Simulation summary

[CCSD(T)//ωB97X-D3(BJ)] gas-phase ion-pair formation e⁻ + MgCl(NHMe) → MgCl⁻ + NHMe⁺ (rearranged) + e⁻ (remark: not checked against measurements): thermochemical threshold energy at 0 K = 7.58 eV
[r2SCAN+rVV10//rev-vdW-DF2] SiClF2* -> SiClF* + F* on δ-Ni2Si(100) with Ni termination, in the b < a < c setting (remark: not checked against measurements): reaction energy (each species adsorbed separately) = 0.66 eV
[HSE06 ΔSCF on r2SCAN geometries] tungstenite (WS2) (P63/mmc), vacancy–C defect pair (VW–CS), 2H polytype, at the measured lattice, charge 0, atom: S with 1 C at 1.80 Å and 2 W at 2.44 to 2.49 Å, 1.6 Å from the defect (remark: such values missed their lab check, which had only other elements): core-level S 2p binding-energy shift (relative to the perfect crystal) = 1.07 eV
[PBEsol on r2SCAN geometries] Cu-for-Hf substitution in amorphous Hf41Si11N48, arithmetic mean over sites (remark: not checked against measurements; a learned potential made the glass; some hops differ from the host atom's; sites were chosen for an easy hop of the host's atom): binding energy to a neighbouring Hf vacancy (positive if they attract) = -0.63 eV, activation energy of the vacancy hop relative to Hf's own (barrier difference less binding) = -0.49 eV
[rev-vdW-DF2//r2SCAN+rVV10] Au(111) with 3.4×10¹⁴ cm⁻² F adsorbed on the terrace, etch step *AuF2 + *F → AuF3(g) (the Au is an adatom, and takes F from the terrace), periodic surface cell, 1.16 nm² in area (remark: not checked against measurements): reaction energy (to the separated products) = 2.90 eV, reaction energy (to the adsorbed products, before desorption) = 0.55 eV, desorption energy of the gaseous product = 2.35 eV
[B2GP-PLYP-D3(BJ)//ωB97X-D3(BJ)] gas-phase dissociation SnMe3(OSiH3) → SnMe2(OSiH3) + CH3 (remark: not checked against measurements): bond dissociation energy at 0 K = 2.89 eV
[DFT-HSE06] wurtzite ZnO (P63mc), Zn-site vacancy (VZn), net magnetization 1 μB (q = -1), 0 μB (q = -2): transition level above valence band (-1/-2) = 1.10 eV, transition level below conduction band (-1/-2) = 1.44 eV
[ωB97M-V//r2SCAN+rVV10] a-HfO2 (6.7 OH/nm²), reaction O-H* + HfCl4 → O-HfCl3* + HCl at a full inhibitor layer of ethanethiol (bound by EtSH + OH* → C2H5S* + H2O; 3.3 per nm²), 1.19 nm² of surface per supercell (remark: not checked against measurements; one patch of a glass that a learned potential made; the separated products may be too high): reaction energy (from the separated reactants to the separated products) = -0.80 eV
[r2SCAN+rVV10//rev-vdW-DF2] reaction Ir(hfac)* → Ir* + hfac* on Ir(111), hfac: hexafluoroacetylacetonate (remark: the same calculation in rev-vdW-DF2 missed its lab check; the barrier may be too low, as DFT didn't follow the whole path; DFT didn't follow the whole path): activation barrier from the adsorbed reactant = 1.25 eV
[LAK on r2SCAN geometries] amorphous InGaZnO4 generated with a cooling rate of 3 K/ps, Zn atom (neighbours O at 1.85, 1.91 and 2.00 Å; nearest metal Ga at 2.87 Å; 1.99 Å from the defect) at an O vacancy (charge +1; the missing O was bonded to 2 In, 1 Ga and 1 Zn; nearest metals Ga at 1.6 Å, Zn at 2.0 Å, In at 2.1 Å, In at 2.5 Å and Zn at 3.3 Å) (remark: not checked against measurements; a learned potential made the glass; the isotropic part lacks core polarization; this form is never the stable one in HSE06): isotropic ⁶⁷Zn hyperfine coupling = 33.0 MHz, principal ⁶⁷Zn hyperfine value (smallest in size) = 21.9 MHz, principal ⁶⁷Zn hyperfine value (middle in size) = 28.2 MHz, principal ⁶⁷Zn hyperfine value (largest in size) = 49.0 MHz
[a mean-field microkinetic model on optB88-vdW//rev-vdW-DF2 (worse than guessing on published processes)] thermal ALD of Ru on Ru(0001) from Ru(tmm)(CO)3, then chd, doses: 10 Pa for 2 s then 100 Pa for 10 s, with 5 s purges, chd: 1,3-cyclohexadiene, tmm: trimethylenemethane (remark: this model missed its lab check; the model has no sink for the precursor's carbon, so any that stays limits growth; no growth of Ru, with solid C favoured; that may be false, as this functional puts deposition too far uphill): net Ru growth per cycle (200 °C) = 0.0096 atoms/nm², net Ru growth per cycle (300 °C) = 0.014 atoms/nm²
[CCSD(T)//ωB97X-D3(BJ)] dissociative ionization of gas-phase RuF(NH2) by electron impact to give Ru(NH2)⁺ + F + 2e⁻ (remark: not checked against measurements): thermochemical threshold energy at 0 K = 12.39 eV
[DFT-r2SCAN] Hf0.5Zr0.5O2 in the polar orthorhombic (Pca2₁) phase with anion-site N (6.25%) and compensating vacancies on 3.12% of the O sites, σ = 0, single SQS configuration, Hf16Zr16O58N4 (remark: not checked against measurements): mean optical permittivity = 5.06
[r2SCAN + SOC] Y3Ni7B2 (P63/mmc), after r2SCAN structural relaxation: mean Fermi velocity = 2.78 ×10⁵ m/s
[LAK on r2SCAN geometries] a-InZnO (In:Zn = 1:1), In atom (bonded to 5 O; to 6 O without the defect; 2.57 Å from the defect) at an O vacancy (charge +2; the missing O was bonded to 3 In and 1 Zn; nearest metals Zn at 2.1 Å, In at 2.4 Å, In at 2.6 Å, In at 2.7 Å and Zn at 2.8 Å) (remark: such values missed their lab check, which had only other elements; a learned potential made the glass; the sign means little, as η is near 1): quadrupole coupling C_Q of ¹¹⁵In = -152 MHz
[r2SCAN-D4/SMD//B3LYP-D4] aqueous-phase reaction between HF and Zr(OH)3(OZrF(OH)2) producing ZrF2(OH)2 and Zr(OH)4, undissociated species, c = 1 mol/L, pure H2O as implicit solvent only (remark: checked against only a few measurements; the continuum hydrates HF too weakly): Gibbs energy of reaction at 25 °C = -46.4 kJ/mol